DFT results

Formula	Space group	System	Functional	Remark	Result
MgZrRhCu	F-43m	-	rSCAN	-	volume 16.2 Å³ per atom
Zr₄PtZn	Cmmm	-	DFT-r2SCAN	doubtful: two programs disagree under PBEsol	lattice constant b 11.40 Å
Pt2NiRu5	I4/mmm	on the lattice of Co2NiRu5	DFT-r2SCAN	-	lowest optical phonon at the zone centre (negative if imaginary) 110.6 cm⁻¹
Ga4Te3Se3	P1	at 4 GPa	DFT-r2SCAN	-	calculated band gap 1.47 eV
MnReAl10	Imm2	-	r²SCAN+rVV10	-	calculated band gap 0.00 eV
TaNi3	Fmmm	-	WC	-	calculated band gap 0.00 eV
BaCuNiGa	R3m	-	GAM	-	density of states within about 0.2 eV of the Fermi level 0.765 states/eV per atom; mean Fermi velocity 3.988 10⁵ m/s
YInSe2	R3m	-	PET-OMat-S (machine-learned potential)	-	elastic constant C44 14.72 GPa; Poisson's ratio (Hill average) 0.284; longitudinal speed of sound in a polycrystal 3.412 km/s; transverse speed of sound in a polycrystal 1.874 km/s; elastic Debye temperature 202.2 K
Lu₂CN₂O₂	P3̄m1	-	B3LYP	-	calculated smallest direct gap 5.554 eV
WMo₃SSe₇	P3m1	pressurized to 4.5 GPa	GW (G0W0@r²SCAN)	-	calculated smallest direct gap 1.445 eV
ZrGe2O6	P-31m	+2.25% shear strain between [11-20] and [0001]	DFT-r2SCAN	-	lowest optical phonon at the zone centre (negative if imaginary) 181.6 cm⁻¹; mean electronic relative permittivity 4.276; long-wavelength refractive index (mean over directions) 2.068
CaRuO₄	I4₁/a	-1% biaxial strain parallel to (001)	vdW-DF-cx	-	net moment 0.00 μB per atom